amorphous InGaZnO4 cooled from the melt at 3 K/ps, O atom (bonded to 2 In, 1 Ga and 1 Zn; 3.35 Å from the defect) at an O vacancy (charge 0; the missing O was bonded to 1 In, 1 Ga and 1 Zn; nearest metals Ga at 1.5 Å, Zn at 1.8 Å, In at 1.8 Å, In at 3.4 Å and Zn at 3.4 Å) by r²SCAN (remark: not checked against measurements; a learned potential made the glass; with the core hole its sign may differ) -> initial-state oxygen 1s core-electron binding energy minus its mean value in the film without defects 0.19 eV, initial-state oxygen 1s core-electron binding energy minus that of the same atom without the defect -0.29 eV